First-principles data

Within DFT-PBEsol, NaH2N (space group P21/m) is found to have a density of 1.722 g/cm³, a mean distance to the nearest neighbour of 1.381 Å, a lattice constant a of 3.954 Å, a lattice constant b of 3.326 Å, a lattice constant c of 5.720 Å and a β of the conventional cell of 90.23 °. When NaH2N (Fddd) is measured, the density is 1.39 g/cm³ (298 K).
Within DFT-r2SCAN, Hg2Zn2TeS3 (space group Cm) is found to have a density of 6.355 g/cm³, a mean distance to the nearest neighbour of 2.433 Å, a lattice constant a of 13.80 Å, a lattice constant b of 4.081 Å, a lattice constant c of 7.131 Å and a β of the conventional cell of 100.4 °.
Within DFT-r2SCAN, Ga3Bi3Te4Se2 (space group P-1) is found to have a density of 7.039 g/cm³, a mean distance to the nearest neighbour of 2.993 Å, a lattice constant a of 7.559 Å, a lattice constant b of 7.571 Å, a lattice constant c of 7.589 Å and a mean distance from Te to its 6 nearest neighbours of 3.131 Å.
TiZnRhGa (space group I-4m2) was studied in DFT-r2SCAN, where its density equals 8.343 g/cm³, its mean distance to the nearest neighbour equals 2.645 Å, its lattice constant a equals 4.389 Å, its lattice constant c equals 5.909 Å and its mean distance from the Zn site to its 12 nearest neighbours equals 2.773 Å.